DFT results

LAK on r²SCAN geometries gives an O atom (of a hydroxyl; neighbours Zn at 1.96 Å (which has 4 O), Ga at 2.01 Å (4 O); H at 0.980 Å; 0.98 Å from the defect) at interstitial H (charge -1; as a hydroxyl; nearest metals Ga at 2.6 Å, Zn at 2.6 Å, Zn at 2.7 Å, In at 3.0 Å and Ga at 3.2 Å) in InGaZnO4 with an amorphous structure (remark: such values missed their lab check; a learned potential made the glass; it may ionize in a larger cell; metals trap two of the electrons, and in HSE06 such forms are almost never as stable as charge +1; includes a lasting rearrangement of the glass) a quadrupole coupling C_Q of ¹⁷O of 6.33 MHz and a field-gradient asymmetry η of 0.88.